Calculated properties

Formula & Symmetry & System & Functional & Remark & Result \\
\hline
MgNiSi (100) surface & P4/nmm, tetragonal & film thickness 7.7 Å & r2SCAN & - & mean NN distance 2.375 Å; film thickness t from the outermost nuclear positions 6.057 Å; shortest interatomic distance d$_{min}$ 2.217 Å \\
Sc$_{2}$Nb$_{2}$Fe$_{2}$Si$_{3}$Ge & Cm, monoclinic & - & HISS+SOC & doubtful: it includes the strain energy of another functional's geometry & excess enthalpy over a mechanical mixture of C2/m ScNbFeSi$_{2}$ and C2/m ScNbFeGe$_{2}$ 33.00 meV per atom \\
MgNi5 & - & (010) film, about 11 Å thick & PBEsol & - & vacuum work function 4.92 eV \\
Au2Sn & I4/mmm & (101) surface, 17.0 Å film & HSE06 & doubtful: it includes the strain energy of another functional's geometry & γ$_{surf}$ 0.67 J/m2 \\
W$_{2}$MoReS$_{8}$ & Imm2, orthorhombic & neutral point defect Mo$_{W}$, 24 atoms per supercell, pure elements as reference & rev-vdW-DF2 & doubtful: it includes the strain energy of another functional's geometry & formation energy E$_{f}$ -0.15 eV \\
ordered LaAs$_{0.5}$Sb$_{0.5}$ & P4/mmm, tetragonal & - & PET-OMat-S (machine-learned potential) & - & minimum optical phonon frequency ω$_{min}$ at the Γ point (imaginary modes negative) 61.26 1/cm \\
HfW2C2 & R-3m & - & rev-vdW-DF2 & - & average DOS within approximately ±0.4 eV of the Fermi level 0.421 states/eV per atom \\
BaPd2Al3 & P6/mmm & Ni substituting for Pd, 1 in 12 & SCAN+rVV10 & doubtful: it includes the strain energy of another functional's geometry & energy of substitution 1.07 eV \\
Hf$_{3}$Se$_{4}$Te$_{2}$ & C2/m, monoclinic & 2D slab, N = 2 layers & r2SCAN & - & computed smallest direct gap 0.489 eV \\
Zr$_{2}$Cu$_{2}$GeSiSb$_{2}$ & P-4m2, tetragonal & neutral point defect Cu$_{Zr}$, 32 atoms per supercell, pure elements as reference & r2SCAN & - & formation energy E$_{f}$ 3.37 eV \\
RuNiGaAl & Pmmm, orthorhombic & point defect Sn$_{Al}$, 25% Sn doping & N12 & - & average DOS within approximately ±0.4 eV of the Fermi level 0.398 states/eV per atom \\
Heusler HfPd$_{2}$Al & - & - & PBEsol+DMFT & - & largest local d moment surviving at long times in the paramagnet 0.000 μB; largest instantaneous d-electron local moment 0.782 μB; ratio of the quasiparticle effective mass to the band mass 1.015 \\